{"compound": "reaction Ru(PhEt)(chd)* → Ru(cyclo[C(CH2CH2)CHCHCHCHCH])(chd)* + H* on Ru(10-15) precovered with 5.9 CO per nm²", "system": "1.69 nm² cell, PhEt: ethylbenzene, chd: 1,3-cyclohexadiene", "method": "optB88-vdW//rev-vdW-DF2", "remark": "the same calculation in rev-vdW-DF2 missed its lab check on clean surfaces' barriers", "E_TS − E(gas-phase reactant) [eV]": -3.31, "E_TS(covered) − E_TS(clean), both relative to the gas phase [eV]": 1.47}
{"compound": "dissociation of adsorbed HCOOH into adsorbed HCOO and H on CO-precovered Mo(110) (7.1 CO per nm²)", "system": "1.12 nm² cell", "method": "r2SCAN+rVV10//rev-vdW-DF2", "remark": "the same calculation in rev-vdW-DF2 missed its lab check on clean surfaces' barriers; the layer rearranges into a higher form than its reference, and a lower one may exist; any barrier to entering the layer is left out", "E_TS − E(gas-phase reactant) [eV]": -0.95}
{"compound": "reaction Ir(cod)(Cp)* → Ir(cyclo[CCHCHCHCH])(cod)* + H* on Ir(111) precovered with 1.2 (Cp) per nm²", "system": "1.61 nm² cell, cod: 1,5-cyclooctadiene", "method": "RPBE//rev-vdW-DF2", "remark": "any barrier to entering the layer is left out", "E_TS − E(gas-phase reactant) [eV]": 1.12}